DFT results

crystal & space group & theory & bare plasma frequency ω$_{pl}$ [eV] & √⟨v_F²⟩ [×10⁵ m/s] & electrical resistivity times electron MFP [×10⁻¹⁶ Ω m²] & minimum unscreened plasma frequency [eV] & ω$_{p}$,max [eV] & product of resistivity and electron mean free path along the most favourable axis [×10⁻¹⁶ Ω m²] \\
\hline
Y₃MnIn₃Ge₂ & P6̄2m, no. 189 & r2SCAN & 1.82 & 2.29 & 38.6 & 1.68 & 2.08 & 31.7 \\
Fe$_{3}$Ir & Pmmn & r2SCAN & 3.21 & 2.69 & 13.6 & 2.55 & 3.66 & 10.2 \\
ordered Ti$_{2}$Ta$_{0.5}$Nb$_{0.5}$ & P$\bar{1}$ & r2SCAN & 2.82 & 2.06 & 13.9 & 2.65 & 3.05 & 12.1 \\
Ni$_{14}$Si$_{3}$Zr$_{2}$ & R$\bar{3}$m & r2SCAN & 2.63 & 2.00 & 15.9 & 2.44 & 2.73 & 15.1 \\
CsNiS$_{3}$U & Cmcm & r2SCAN+rVV10 & 1.35 & 2.63 & 70.8 & 0.08 & 2.23 & 26.1 \\
FeHfMgSc & P4mm & r2SCAN & 3.13 & 4.07 & 22.3 & 2.44 & 3.43 & 20.3 \\
GaIrRhZr & I$\bar{4}$m2 & r2SCAN & 5.12 & 8.22 & 15.6 & 2.07 & 8.37 & 5.90 \\
Co$_{9}$Si$_{4}$Sm & I4/mcm & r2SCAN & 2.33 & 2.80 & 29.0 & 2.25 & 2.48 & 25.9 \\
ordered Mg$_{0.625}$Hg$_{0.375}$ & P6$_{3}$/mcm & r2SCAN & 5.34 & 9.34 & 17.2 & 5.15 & 5.69 & 15.0 \\
Co$_{3}$Mn$_{2}$Ta & Cmmm & r2SCAN & 2.49 & 3.06 & 26.8 & 2.40 & 2.60 & 23.9 \\
FeRhAu & Cmcm & r2SCAN & 4.93 & 5.44 & 13.8 & 4.64 & 5.24 & 12.6 \\
HfSc$_{3}$Y & Pmma & r2SCAN & 2.57 & 2.26 & 17.8 & 1.07 & 3.55 & 9.78 \\